Calculated properties

Crystal	Case	Functional	Remark	Result
CH3OH adsorbed on the Al/Co-terminated CoAl(110) surface	-	rev-vdW-DF2	this method missed its lab check	adsorption energy ΔE_ads (exothermic negative) -0.62 eV; formation energy taking CH4(g), H2O(g) and H2(g) as reference states 0.56 eV
Al(CH2CHCH2)(CH3)2 adsorbed on the Al/Ir-terminated IrAl(110) surface	-	optB88-vdW//rev-vdW-DF2	the same calculation in rev-vdW-DF2 missed its lab check; some starts fell apart, so it may be short-lived	adsorption energy ΔE_ads (exothermic negative) -2.64 eV; E_form (ref. Al(s), CH4(g), H2(g)) 1.75 eV
bis(hexafluoroacetylacetonato)copper adsorbed on bare Cu(111)	coverage 0.67 per nm², intact	r2SCAN+rVV10	this method missed its lab check; partly dissociated, with a bond stretched by over 18%	adsorbate binding energy Eb (more negative = stronger binding) -2.13 eV
Mo(CO)6(ads) on Si-terminated t-MoSi2(112) with preadsorbed Si (15.7 nm⁻²)	1.65 nm² cell	r2SCAN+rVV10//rev-vdW-DF2	the same calculation in rev-vdW-DF2 missed its lab check on clean surfaces; the surface itself rearranges; the layer rearranges into a lower form than its reference; the search may have missed a lower arrangement of the layer; the layer is metastable	adsorption energy ΔE_ads (exothermic negative) -1.09 eV